NH₂/NH-terminated β-Si₃N₄(0001) (6.0 NH₂ nm⁻², 6.0 NH nm⁻²), band of the antisymmetric Si-N stretch of NH bonded to two Si (one mode per cell) at the reacting site before the step N-H* + Hf(NMe2)4 → N-Hf(NMe2)3* + HNMe2, 1.5 nm² cell
functional: PBEsol
remark: not checked against measurements; less sure, as it couples to atoms that were held; rough, from few k-points
infrared band strength per cell, summed over the two in-plane axes: 450 km/mol

hydroxylated (101) face of α-cristobalite SiO₂ with 4.9 OH nm⁻² present as single silanols, band of the Si-O stretch of OH bonded to Si (mixed with the bend of OH bonded to Si; motion of the slab's own bonds; the lower in wavenumber of 2 such; 3 modes per cell) at the reacting site after the step O-MoOCl3* + H → O-MoOCl2* + HCl (earlier: MoOCl4 binds at O-H and loses Cl as HCl), 1.6 nm² cell
functional: r2SCAN+rVV10
remark: not checked against measurements; the product may have lower forms
IR intensity per cell with the field normal to the surface: 27 km/mol

uncovered AlN(101̄0), band of the umbrella of CH3 bonded to N (mixed with the antisymmetric deformation of CH3 bonded to N; 7 modes per cell) at the reacting site after the step Hf(NMe2)4 → Hf(NMe2)3* + NMe2*, 0.9 nm² cell
functional: rev-vdW-DF2
remark: not checked against measurements; the product may have lower forms
IR intensity per cell with the field normal to the surface: 2.4 km/mol

amorphous InGaZnO4 with 6.9 OH per nm², band of the twist of SiH2 bonded to two O (one mode per cell) at the reacting site after the step O-SiH2(NHtBu)* + H2O → O-SiH2(OH)* + tBuNH2 (earlier: SiH2(NHtBu)2 binds at O-H and loses NHtBu as tBuNH2), 1.2 nm² cell
functional: PBEsol
remark: not checked against measurements; one small patch, and a learned potential made the glass; the product may have lower forms
IR intensity per cell with the field normal to the surface: 0.2 km/mol

otherwise clean Si(001)-2×1, with its top layer of Ge, band of the wag of SiH2 bonded to two Ge (one mode per cell) at the reacting site before the step SiH2* → SiH* + H* (bridging neighbouring atoms of two dimers in one row (Ge and Ge)), 2.4 nm² cell
functional: PBEsol
remark: not checked against measurements
IR intensity per cell with the field normal to the surface: 0.2 km/mol

clean (110) surface of molybdenum, band of the symmetric C-H stretch of CH3 bonded to O (one mode per cell) at the reacting site before the step OMe* → H2C=O* + H* (earlier: OMe is adsorbed alone), 1.1 nm² cell
functional: PBEsol
remark: not checked against measurements
IR intensity per cell with the field normal to the surface: 17 km/mol

amorphous Al2O3 with 7.2 OH per nm², band of the bend of OH bonded to Al (mixed with the Al-O stretch of O bonded to two Al and Hf; one mode per cell) at the reacting site after the step O-H* + HfCl4 → O-HfCl3* + HCl, 1.1 nm² cell
functional: rev-vdW-DF2
remark: not checked against measurements; one small patch, and a learned potential made the glass; other bonds also changed, which the equation doesn't show; the product may have lower forms
IR intensity per cell with the field normal to the surface: 94 km/mol